First-principles data

C15 TiCo2, substitutional scandium on the titanium site (ScTi), 12.5% Sc | LDA | electronic DOS in a window of about ±0.4 eV centered on the Fermi energy: 1.309 states/eV per atom
zinc blende SnGe, substitutional boron on the tin site (BSn), 1 in 16 | PBEsol (remark: doubtful) | electronic DOS in a window of about ±0.4 eV centered on the Fermi energy: 0.121 states/eV per atom
Ta2W2Ge3Si5 (Pm), Al substituting for Si (site 4 of 5), 20% Al | AM05 | electronic DOS in a window of about ±0.4 eV centered on the Fermi energy: 0.297 states/eV per atom
cubic Co9S8 (No. 225), substitutional manganese on the cobalt site (MnCo) (6-fold site), 1 in 18 | LDA | electronic DOS in a window of about ±0.4 eV centered on the Fermi energy: 0.597 states/eV per atom
tetragonal RuNiSi2 (No. 123), substitutional iridium on the ruthenium site (IrRu), 1 in 8 | revPBE | electronic DOS in a window of about ±0.4 eV centered on the Fermi energy: 0.376 states/eV per atom
orthorhombic PtPdSi2 (No. 26), substitutional tin on the silicon site (SnSi) (next to 2 Pd, 4 Pt and 2 Si), under +2.4% of biaxial strain in the (010) plane (on the ordered crystal's own axes), 25% Sn | PBE | electronic DOS in a window of about ±0.4 eV centered on the Fermi energy: 0.282 states/eV per atom
tetragonal RuRhAl2 (No. 123), substitutional gold on the rhodium site (AuRh), 25% Au | r2SCAN | electronic DOS in a window of about ±0.4 eV centered on the Fermi energy: 0.196 states/eV per atom
RuCo5Al6 (P4/mmm) | WC | electronic DOS in a window of about ±0.4 eV centered on the Fermi energy: 0.423 states/eV per atom
LiPt6Cd (P4/mmm), Ag substituting for Cd, 1 in 4 | r2SCAN | electronic DOS in a window of about ±0.4 eV centered on the Fermi energy: 0.657 states/eV per atom
monoclinic Ge4Si3C3 (No. 8), substitutional antimony on the germanium site (SbGe) (site 3 of 4), 1 in 12 | GFN1-xTB (tight binding) | electronic DOS in a window of about ±0.4 eV centered on the Fermi energy: 0.171 states/eV per atom
monoclinic W2As3 (No. 12) | r2SCAN | electronic DOS in a window of about ±0.4 eV centered on the Fermi energy: 0.361 states/eV per atom
hexagonal NbSiC2 (No. 186), neutral carbon-site vacancy (VC) (4-fold site), 32-atom cell | optB88-vdW | electronic DOS in a window of about ±0.4 eV centered on the Fermi energy: 0.344 states/eV per atom